IrIn2 (space group Fddd), -0.75% [100] uniaxial strain; MACE-MPA-0 (machine-learned potential); atomic volume: 20.4 Å^3/atom
PdPtBi2O8 (space group P2/m), (100)-plane biaxial strain: -1%; PBEsol (remark: doubtful: the cells may differ in a second way, such as a distortion that only some of them made, so their differences needn't come from the stated change); density of electronic states g(E) within roughly 0.4 eV on either side of the Fermi level: 0.386 states/eV per atom; energy difference ΔE with respect to the unstrained lattice: 0.770 meV per atom; mean in-plane stress σ∥ (positive = tensile): -0.792 GPa
Ga3Al3P2Sb4 (space group Cm); HSE06 (remark: doubtful: it includes the strain energy of another functional's geometry); formation energy from the elements: -0.32 eV/atom
Al4Se4BrClI2 (space group P1), lattice fixed to that of Al4Te4BrClI2; r2SCAN+D3(BJ) (remark: doubtful); orientationally averaged effective hole mass (harmonic average): 1.062 m0
MgHf2B6 (space group P6/mmm), lattice fixed to that of MgTi2B6; LDA; density of electronic states g(E) within roughly 0.2 eV on either side of the Fermi level: 0.138 states/eV per atom
Co3AgCu4In4 (space group P3m1); r2SCAN; density of electronic states g(E) within roughly 0.4 eV on either side of the Fermi level: 0.461 states/eV per atom; degree of spin polarisation around EF: -42.25 %; max. atomic spin moment ms: 1.904 μ_B
Sb4N6O (space group Pnnm); HSE06; unit-cell parameter a: 7.022 Å; b-axis lattice constant: 8.105 Å; lattice parameter c: 8.240 Å; mass density: 4.157 g/cc; ⟨dNN⟩: 1.923 Å
HfVF6 (space group Fm-3m); PET-OMat-S (machine-learned potential); bulk modulus: 74 GPa
In3Ga4SbAs6 (space group R3m), (0001)-plane biaxial strain: -1%; PBEsol; atomic volume: 25.5 Å^3/atom
Au2CdSiS4 (space group I-42m); HSE06; calculated Eg: 1.03 eV
AuTlI4 (space group C2/m); r2SCAN; 50th-percentile optical transition energy: 3.202 eV
Cr8N (space group P42/mnm); r2SCAN; C33: 504.2 GPa; C44: 118.0 GPa; Poisson's ratio (Voigt–Reuss–Hill average): 0.303; aggregate compressional wave velocity VP: 7.825 km/s; transverse acoustic velocity vT in polycrystalline form: 4.159 km/s; θD^el: 625.8 K